With r2SCAN shifted to the HSE06 gap, we obtain for Ba4Ta2O9 in #165 a RI (long-wavelength limit) of 1.93, a clamped-ion dielectric permittivity ε(∞) of 3.73, a refractive index n (λ = 589 nm) of 1.97, a long-wavelength birefringence of 0.070, a birefringence (λ = 589 nm) of 0.075 and an Abbe number Vd of 39.
With r2SCAN, we obtain for La2TiIr4Si3 in #115 a formation energy from the elements of -1.09 eV/atom.
With r2SCAN, we obtain for ScPd6Sn2 in #12 a D(EF) of 0.34 per eV per atom.
Calculations on Sc5Ge2Sb in #140 with r2SCAN yield a Sc-projected spin moment magnitude from a calculation with spin-orbit coupling of 0.23 Bohr magnetons and a total spin magnetic moment with spin-orbit coupling of 2.08 μB per formula unit.